Calculated properties

When cubic Laves phase PrPt₂ (111)/cubic Li₃Sb (111) is calculated with r2SCAN+rVV10 with HSE06 band edges (remark: this method failed a lab check: a barrier's change between two metals on one substrate; 4f levels left out), the electron barrier is 0.223 eV and the hole barrier is 0.806 eV.

When In/ZnS (001) is calculated with r2SCAN with HSE06 band edges (remark: this method failed a lab check: a barrier's change between two contacts on one III–V crystal; this method failed a lab check: a barrier's change between two nitrides or other such compounds on Si or Ge), the electron barrier is 1.39 eV and the hole barrier is 1.96 eV. When In on ZnS is measured, the Schottky barrier for electrons is 1.5 eV (vacuum-cleaved, photoresponse).